DFT results

When the transition state of the gas-phase silylation Hf(N(CH3)2)3Cp + SiH4 → Hf(N(CH3)2)2(SiH3)Cp + HN(CH3)2 (reaction path with 2S+1 = 1) is calculated with ωB97X-D3(BJ), the length of the forming H–N bond is 1.10 Å and the Mayer bond order of the incipient H···N bond is 0.65. We ran ωB97X-D3(BJ) on the transition state of the gas-phase protolysis Mo((CH3)3CN)2(N(CH3)2)2 + CH3CH(CH3)OH → Mo(CH3CH(CH3)O)((CH3)3CN)2(N(CH3)2) + HN(CH3)2 (reaction path with 2S+1 = 1) and found that its length of the forming H–N bond is 1.42 Å and its Mayer bond order of the incipient H···N bond is 0.27.